Simulation summary

r2SCAN meta-GGA run on YIn3N4 (space group Pm-3m), Ge substituting for N (next to 6 In), 1 in 16 finished: electronic DOS in a window of about ±0.4 eV centered on the Fermi energy = 0.204 states/eV per atom
r2SCAN meta-GGA run on TiTaRe2 (space group Fm-3m), (110) surface, 6.7 Å film (remark: doubtful: it includes the strain energy of another functional's geometry) finished: surface energy σ = 3.36 J m⁻²
DFT-LDA run on monoclinic MoTe2 finished: electronic DOS in a window of about ±0.4 eV centered on the Fermi energy = 0.376 states/eV per atom
r²SCAN+rVV10 run on NbWTe4 (space group Cm), I_Te (site 2 of 4), 1 in 24 (remark: doubtful: the average over energy may be far from the value at the Fermi level itself, and can even change the other way) finished: electronic DOS in a window of about ±0.4 eV centered on the Fermi energy = 0.414 states/eV per atom
DFT (PBE) run on InGa4As5 (space group R3m) finished: computed E_LUMO − E_HOMO = 0.000 eV
PET-MAD-S 1.6 (machine-learned potential) run on HfTi4N5 (space group Immm), (001) facet, 15.1 Å film finished: surface energy σ = 3.03 J m⁻²
DFT (PBEsol) run on CdGeN2 (space group P3m1) finished: volume per atom = 13.4 Å3/atom
r2SCAN meta-GGA run on IrAl, (110)-oriented film, about 11 Å thick, with Pt for the outermost Al finished: computed electronic band gap = 0.00 eV
optB88-vdW run on Ga4PN3 (space group P-43m) finished: volume per atom = 14.0 Å3/atom
DFT (PBEsol) run on SrAs2O6 (space group P-31m), Sn_As, 1 in 6 finished: total spin moment per cell = 0.999 Bohr magnetons, maximum local spin moment = 0.067 Bohr magnetons
SevenNet-0 (machine-learned potential) run on In2AgAu5O4 (space group Pm) finished: volume per atom = 18.2 Å3/atom
DFT (PBE) run on PdPtCd4Zn2 (space group Pmm2), Pd_Zn^{0} (next to 8 Cd, 2 Pt and 2 Zn), 32-atom cell, from the pure elements finished: formation energy E_f = -0.78 eV
PET-OMAD-S (machine-learned potential) run on PdPtGe2 (space group Pmn21), (100) surface, 3.6 Å film finished: surface energy σ = 1.05 J m⁻²
DFT (PBE) run on TiO2(B), (100) facet, 11.7 Å film finished: surface energy σ = 0.68 J m⁻² [measured: TiO2 (rutile, P42/mnm): mean surface energy = 2.2 J/m² (surface enthalpy)]
DFT (PBE) run on β-Ga2O3 (space group C2/m), (100) surface, 12.1 Å film finished: average nearest-neighbour interatomic distance = 1.888 angstrom, slab thickness d between the centres of the outermost atoms = 10.22 angstrom, shortest interatomic contact = 1.851 angstrom
DFT (PBE) run on TiMo3CN3 (space group P3m1) finished: ΔE_f = -0.57 eV per atom
WC run on trigonal Te, (0001) facet, 7.9 Å film (remark: doubtful: it includes the strain energy of another functional's geometry) finished: surface energy σ = 0.74 J m⁻²
DFT (PBEsol) run on MgNi2P (space group Pnma), (100) facet, 16.0 Å film finished: average nearest-neighbour interatomic distance = 2.308 angstrom, slab thickness d between the centres of the outermost atoms = 15.34 angstrom, shortest interatomic contact = 2.178 angstrom
DFT (PBEsol) run on Ca2Cl3Br (space group P-6m2) finished: length of lattice vector a = 4.710 angstrom, unit cell dimension c = 10.68 angstrom, volumetric mass density = 2.155 g/cm3, average nearest-neighbour interatomic distance = 2.662 angstrom, shortest interatomic contact = 2.595 angstrom
DFT (PBEsol) run on Hf4ZrN5 (space group R-3m), Zr_Hf^{0} (site 2 of 2), 30-atom cell finished: average outward displacement of the defect's nearest neighbors = 0.036 angstrom, maximum host-atom displacement = 0.038 angstrom
rev-vdW-DF2 run on WC (space group R3m) finished: length of lattice vector a = 2.953 angstrom, unit cell dimension c = 16.63 angstrom
DFT (PBEsol) run on Li2TaNbO6 (space group R3) finished: bulk modulus K = 124 GPa
DFT-LDA run on Mo2Se3Te (space group P3m1), In_Mo (next to 3 Se and 3 Te), 1 in 8 finished: computed E_LUMO − E_HOMO = 0.000 eV
DFT (PBEsol) run on Ru2FeSn (space group Fm-3m), (110) facet, 6.5 Å film finished: WF = 4.66 eV